Crystal  Space group  Method  Result
NiRuSr2Zn6  #166  r²SCAN  elastic constant (C11) 102 GPa; elastic constant (C12) 43.2 GPa; elastic constant (C13) 57.3 GPa; elastic constant (C33) 87.1 GPa; elastic constant (C44) 45.5 GPa; elastic constant (C14) -24.7 GPa
NbPSr  #129  r2SCAN+rVV10  elastic constant (C11) 112 GPa; elastic constant (C12) 79.3 GPa; elastic constant (C13) 13.3 GPa; elastic constant (C33) 51.1 GPa; elastic constant (C44) 10.7 GPa; elastic constant (C66) 66.8 GPa
AuLi3  #225  r²SCAN  elastic constant (C11) 39.1 GPa; elastic constant (C12) 35.2 GPa; elastic constant (C44) 25.2 GPa
CuNi6Ti  #123  r²SCAN  elastic constant (C11) 347 GPa; elastic constant (C12) 97.9 GPa; elastic constant (C13) 174 GPa; elastic constant (C33) 282 GPa; elastic constant (C44) 136 GPa; elastic constant (C66) 60.1 GPa
C8H8Cl2O6  #14  r2SCAN+rVV10  elastic constant (C11) 90.8 GPa; elastic constant (C12) 6.6 GPa; elastic constant (C13) 8.0 GPa; elastic constant (C22) 34.7 GPa; elastic constant (C23) 7.0 GPa; elastic constant (C33) 21.3 GPa
Bi2Pd6Pt  #12  r²SCAN  elastic constant (C44) 35.1 GPa; elastic constant (C55) 23.3 GPa; elastic constant (C66) 39.1 GPa; elastic constant (C15) 17.9 GPa; elastic constant (C25) -2.0 GPa; elastic constant (C35) -15.9 GPa
Cl10MgO6P4  #2  r2SCAN+rVV10  elastic constant (C45) 0.4 GPa; elastic constant (C46) -0.4 GPa; elastic constant (C56) 0.8 GPa
Ir3Si4  Pnma  r²SCAN  elastic constant (C11) 434 GPa; elastic constant (C12) 125 GPa; elastic constant (C13) 124 GPa; elastic constant (C22) 356 GPa; elastic constant (C23) 158 GPa; elastic constant (C33) 349 GPa
C7H9NO4S  P-1  r2SCAN+rVV10  elastic constant (C11) 46.9 GPa; elastic constant (C12) 13.8 GPa; elastic constant (C13) 11.3 GPa; elastic constant (C22) 33.2 GPa; elastic constant (C23) 15.8 GPa; elastic constant (C33) 38.3 GPa
CoIrO8Rh2  #10  r2SCAN+U  elastic constant (C46) -13.6 GPa
Al2Pd8Sn  #12  r²SCAN  elastic constant (C44) 59.2 GPa; elastic constant (C55) 26.9 GPa; elastic constant (C66) 65.6 GPa; elastic constant (C15) -11.6 GPa; elastic constant (C25) 7.5 GPa; elastic constant (C35) 3.0 GPa
Bi4Ni2Rh  #12  r²SCAN  elastic constant (C11) 122 GPa; elastic constant (C12) 62.9 GPa; elastic constant (C13) 42.4 GPa; elastic constant (C22) 136 GPa; elastic constant (C23) 68.3 GPa; elastic constant (C33) 138 GPa